First-principles data

- Al2CuPtRu2 (P-4m2, #115), using the Co2PtCuAl2 cell parameters: PBEsol mean nearest-neighbor separation 2.424 angstrom, average nearest-neighbor distance at the 10-coordinate Ru site 2.684 angstrom
- CNZr3 (R3c, #161), (10-10) in-plane biaxial strain of +2%, no out-of-plane cell relaxation: PBE mean nearest-neighbor separation 2.313 angstrom, shortest bond length from C to its first coordination sphere 2.329 angstrom, longest C bond length in the first coordination shell 2.377 angstrom
- CN2Ta2W (Amm2, #38), uniaxially strained by +3% along [010], zero transverse strain: PBE mean nearest-neighbor separation 2.087 angstrom, shortest bond length from Ta to its first coordination sphere 2.192 angstrom, longest Ta bond length in the first coordination shell 2.216 angstrom
- AsCu3Li3P (P3m1, #156), uniaxially strained by +2% along [1-100], zero transverse strain: PBEsol mean nearest-neighbor separation 2.395 angstrom, shortest bond length from As to its first coordination sphere 2.383 angstrom, longest As bond length in the first coordination shell 2.789 angstrom
- MoReS4, sheet, +1% biaxial strain in its plane: LDA mean nearest-neighbor separation 2.367 angstrom, separation of the outermost nuclei along the surface normal 3.250 angstrom, shortest bond length from Mo to its first coordination sphere 2.379 angstrom, longest Mo bond length in the first coordination shell 2.431 angstrom
- Al2GaN4Sc (P-42m, #111), [001]–[100] shear strain: +0.75%: PBEsol mean nearest-neighbor separation 1.936 angstrom, shortest bond length from Sc to its first coordination sphere 2.050 angstrom, longest Sc bond length in the first coordination shell 2.054 angstrom
- A15 Cr3Si, [110]–[001] shear strain: +4.5%: PBEsol mean nearest-neighbor separation 2.291 angstrom, shortest bond length from Si to its first coordination sphere 2.467 angstrom, longest Si bond length in the first coordination shell 2.525 angstrom
- FSbSe2Sr (P4/nmm, #129), (001) in-plane biaxial strain of +2.4%, no out-of-plane cell relaxation: PBE+D3(BJ) mean nearest-neighbor separation 2.627 angstrom, shortest bond length from Sb to its first coordination sphere 2.555 angstrom, longest Sb bond length in the first coordination shell 2.555 angstrom